First-principles data

[GGA-PBEsol] BaGa (P63/mmc), (11-20) surface, 16.8 Å film (remark: doubtful): density of states within about 0.2 eV of the Fermi level = 1.043 states/eV per atom
[GGA-PBEsol] W6Mo (Fmmm), (001) surface, 15.6 Å film: density of states within about 0.2 eV of the Fermi level = 0.651 states/eV per atom
[DFT-LDA] CaLaCuGa (F-43m): density of states within about 0.2 eV of the Fermi level = 0.703 states/eV per atom, mean Fermi velocity = 4.311 10⁵ m/s
[r²SCAN+rVV10] Mn2ScYCSi2(0 1 0) (Cm), 3.7 Å thick film: density of states within about 0.2 eV of the Fermi level = 0.467 states/eV per atom, spin polarisation near the Fermi level = -30.57 %, largest spin moment on one atom = 3.037 μB
[HSE] NiPt5Fe4(1 1 0) (P4/mmm), 7.6 Å thick film: density of states within about 0.2 eV of the Fermi level = 0.322 states/eV per atom, spin polarisation near the Fermi level = -29.30 %
[DFT-LDA] Ni3Fe2Mn5 (P4/mmm): density of states within about 0.2 eV of the Fermi level = 1.109 states/eV per atom, spin polarisation near the Fermi level = 15.79 %, largest spin moment on one atom = 3.262 μB
[HSE] LaAg2Zn, (11-20) film, about 11 Å thick (on the ordered crystal's own axes), with Cu for the outermost Ag: density of states within about 0.2 eV of the Fermi level = 0.614 states/eV per atom
[r²SCAN] MgAuIn (F-43m), (110) surface, 6.8 Å film: density of states within about 0.2 eV of the Fermi level = 0.540 states/eV per atom
[optB86b-vdW] Al3PdSr (I4mm): density of states within about 0.2 eV of the Fermi level = 0.456 states/eV per atom
[BEEF-vdW] HfNb2MoC4 (C2/m), (010) surface, 6.3 Å film: density of states within about 0.2 eV of the Fermi level = 0.441 states/eV per atom
[r²SCAN] Zr2FePd (P4/mmm), (110) surface, 9.0 Å film: density of states within about 0.2 eV of the Fermi level = 0.752 states/eV per atom, spin polarisation near the Fermi level = 0.95 %, largest spin moment on one atom = 2.005 μB
[r²SCAN+rVV10] ZnRu4Ti5(1 0 1) (P4/mmm), 9.0 Å thick film: density of states within about 0.2 eV of the Fermi level = 0.537 states/eV per atom
[GGA-PBEsol] Ti2VSi2Ge (Cmmm), (100) surface, 10.6 Å film: density of states within about 0.2 eV of the Fermi level = 0.684 states/eV per atom
[r²SCAN] Be2Hf (P6/mmm), (11-20) surface, 3.8 Å film: density of states within about 0.2 eV of the Fermi level = 0.998 states/eV per atom
[HSE] CrWV3(0 0 1) (C2/m), 11.7 Å thick film: density of states within about 0.2 eV of the Fermi level = 0.622 states/eV per atom
[GGA-PBEsol] La3NTeSe (P21/m), (110) surface, 3.8 Å film: density of states within about 0.2 eV of the Fermi level = 0.980 states/eV per atom